DFT results

lutetium yttrium copper oxide (LuY$_2$CuO$_6$) [Cmme] by r2SCAN => formation energy per atom -2.99 eV atom⁻¹
intermetallic Ni$_2$Pt$_3$ [R$\bar{3}$m], (0001) slab by r2SCAN => work function Φ 5.06 eV
NiHfW3O12 [R-3] by HSE06 (remark: the magnetic order is undecided) => net magnetization 0.12 μB per atom
palladium silicide (PdSi$_2$) [Fm$\bar{3}$m] by r2SCAN => formation energy per atom -0.14 eV atom⁻¹